Computed values

1. OH- and H-passivated Si(100)-2×1 (one of each per dimer, OH lining one side of the row and H the other), intact adsorbed NbCl5, coverage 0.85 per nm²: r²SCAN on r²SCAN+rVV10 geometries (remark: the surface is metastable, as it has a lower form) adsorbate-induced vacuum level shift relative to the adsorbate-free surface 0.67 eV
2. one cadmium atom on an unsupported 1T-phase ZrS₂ monolayer with one sulfur vacancy on the upper side, where it lands from above, in a periodic sheet of 47 atoms: HSE06+rVV10 on r²SCAN+rVV10 geometries (remark: the spin state depends on the k-mesh) E_HOMO − E_vac (atom side) -5.01 eV, ε_LUMO relative to E_vac on the atom's side -4.75 eV
3. conversion of the ring species cyclo[C(CHCH₂)CHCHCHCH]* to cyclo[C(CHCH)CHCHCHCH]* with release of H* onto Rh(100): r²SCAN+rVV10//rev-vdW-DF2 (remark: the same calculation in rev-vdW-DF2 missed its lab check) E_TS − E_IS, with the adsorbed reactant as initial state 0.47 eV
4. amorphous indium-zinc oxide (1:3 In:Zn), nearest metal to an H on metal at interstitial H (charge -1): LAK ΔSCF on r²SCAN geometries (remark: not checked against measurements; a learned potential made the glass; without the cell's charged background, about 0.2 eV higher per unit of positive charge; some sites may ionize in a larger cell; some sites aren't minima in HSE06; some sites include a lasting rearrangement of the glass; most sites probably have a lower form) average Zn 2p binding energy shift for 26 sites occupied by Zn, with respect to the Zn average in the defect-free film 0.05 eV, minimum Zn 2p core-level binding-energy shift over 26 Zn sites (relative to the Zn mean in the defect-free film) -0.81 eV, Zn 2p binding energy minus its mean over Zn atoms in the defect-free film, highest of 26 sites where the atom in question is Zn 0.34 eV, Zn 2p core-level binding energy shift relative to the Zn average in the defect-free film, averaged over the 20 sites bonded to 3 O and 1 H 0.13 eV, Zn 2p core-level binding energy shift relative to the Zn average in the defect-free film, averaged over the 5 sites bonded to 4 O and 1 H -0.23 eV
5. zinc-blende GaP, nearest-neighbor Cd_Ga–Te_P pair, charge 0, atom: Te with 3 Ga at 2.60 Å and 1 Cd at 2.78 Å, part of the defect: PBEsol ΔSCF on r²SCAN geometries (remark: such values missed their lab check, which had only other elements; one k-point can split like atoms by about 0.3 eV) ΔE_B(Te 3d) relative to Te_P (q = +1) -0.54 eV
6. monoclinic ZrO₂, point defect Mn_Zr, charge +2, spin 1/2, about C1 symmetry, nucleus: O with 1 Mn at 1.87 Å and 2 Zr at 2.10 Å, 1.87 Å from the atom with the most spin: HSE (remark: the ground state is unsure; may be spin-contaminated) ¹⁷O A_iso 2.75 MHz, anisotropic part b of the ¹⁷O hyperfine interaction (A∥ = a_iso + 2b) 14.2 MHz, ¹⁷O C_Q -4.45 MHz, η 0.26, ∫(ρ↑ − ρ↓) dV over the atom's Voronoi cell -0.031 electrons, s contribution to the site's PAW-sphere spin magnetisation -0.001 electrons
7. one silicon atom on free-standing monolayer hexagonal BN with a 21.8° tilt boundary made of pentagons and heptagons, with B–B bonds, the relaxed defect's two sides differ, and one is called the upper, where it lands from above: r²SCAN+rVV10 harmonic wavenumber ν̃ of the highest-frequency guest mode (rigid membrane) 403 cm⁻¹, 2nd highest harmonic normal-mode frequency of the guest with all host atoms fixed 278 cm⁻¹, 3rd largest harmonic wavenumber from the guest-only partial Hessian (sheet fixed) 127 cm⁻¹
8. MgO in Fm3̄m, no. 225, nearest-neighbor Li_Mg–Ti_Mg pair, in its lowest form at each charge: HSE (remark: the supercell may bias an open shell's anisotropy; not checked against measurements) thermodynamic transition level ε(+1/0) relative to the valence band maximum at a hydrostatic volumetric strain of -1.5% 3.541 eV, thermodynamic transition level ε(+1/0) relative to the valence band maximum at a hydrostatic volumetric strain of +1.5% 3.517 eV, charge transition level ε(+1/0) relative to the VBM at -2% biaxial strain in the (001) plane, most favorable defect orientation 3.508 eV, charge transition level ε(+1/0) relative to the VBM at +2% biaxial strain in the (001) plane, most favorable defect orientation 3.458 eV, thermodynamic transition level (+1/0) relative to the valence band maximum, uniaxial stress along [110] giving -1% strain, energetically preferred orientation 3.503 eV, thermodynamic transition level (+1/0) relative to the valence band maximum, uniaxial stress along [110] giving +1% strain, energetically preferred orientation 3.470 eV
9. Hf in P63/mmc, Mn migration by the vacancy mechanism, on Hf's site, paired with a vacancy of Hf: PBEsol on r²SCAN geometries (remark: the same calculation in r2SCAN missed its lab check on differences between solutes) intrinsic diffusion activation energy (equilibrium vacancies) 3.27 eV, activation energy of diffusion at a fixed vacancy concentration 0.91 eV
10. amorphous indium-gallium oxide (1:2 In:Ga), In atom (bonded to 5 O and 1 H; to 5 O without the defect; 2.07 Å from the defect) at interstitial H (charge -1; as H on metal; nearest metals Ga at 1.6 Å, In at 2.1 Å, Ga at 2.8 Å, Ga at 2.8 Å and Ga at 2.8 Å): r²SCAN (remark: such values missed their lab check, which had only other elements; a learned potential made the glass; usually not the lowest form at this charge) QCC C_Q for In-115 127 MHz, quadrupole asymmetry parameter η 0.53
11. aqueous Ge–Si hydrolysis (cluster: Ge(OH)₃-SiH₃, model for: SiGe, reagent: H2O, assisting species: NH₃), 3 further explicit waters, etchant at 1 mol/L, associative path: ωB97M-V/C-PCM//B3LYP-D4 (remark: this method missed its lab check) G_rel of the product complex (25 °C, reference: infinitely separated reactants) 16.0 kJ/mol
12. Ni_Si substitutional defect at the (113) twin boundary in C54-type TiSi₂, substituting on the most open Si site, one solute atom per 0.72 nm², with a the shortest axis and c the longest: r²SCAN (remark: not checked against measurements; the solute relaxes over 1 Å off that site) segregation energy relative to a substitutional site in bulk TiSi₂ (negative = favorable segregation) -1.44 eV
13. fluorinated β-Ga₂O₃(010) with 11.6 F/nm², reaction Ga(NH2)2* + F* + NH3(g) → Ga(NH2)3* + HF(g) at a top Ga atom (originally bonded to 3 F and 2 O), 1.37 nm² cell: rev-vdW-DF2//r²SCAN+rVV10 (remark: not checked against measurements; a state may be metastable; the surface is metastable, as it has a lower form) ΔE of ligand uptake 0.48 eV
14. zinc-blende GaAs in F-43m, Bi on Ga's site, charge +2, atom: As with 3 Ga at 2.48 Å and 1 Bi at 2.70 Å, 2.7 Å from the defect: r²SCAN ΔSCF (remark: such values missed their lab check; one k-point can split like atoms by about 0.3 eV) As 3d initial-state CLS vs. defect-free bulk 1.06 eV
15. corundum (Al₂O₃), nearest-neighbor La_Al–Cuᵢ pair, charge 0, spin 1/2, about C1 symmetry, nucleus: O with 3 Al at 1.78 to 1.92 Å and 1 Cu at 1.95 Å, 1.95 Å from the atom with the most spin: HSE (remark: this charge is never the stable one) ¹⁷O HFC principal value A_ii (lowest in magnitude) -152 MHz, ¹⁷O principal hyperfine coupling constant (middle by magnitude) -152 MHz, ¹⁷O A-tensor eigenvalue of largest magnitude -218 MHz, core spin-polarisation contribution to A_iso(¹⁷O) 16.0 MHz
16. β-Si₃N₄, nearest-neighbor V_Si–Hᵢ pair, net spin 0 μB at charge -1 and 1 μB at charge -2, in a metastable form at charge -2: DD-r²SCAN (remark: a lower electronic state was found; one charge is never the lowest (negative U); such values missed their lab check) lattice relaxation energy in charge state -1, starting from the relaxed structure of charge state -2 2.54 eV, lattice relaxation energy in charge state -2, starting from the relaxed structure of charge state -1 3.41 eV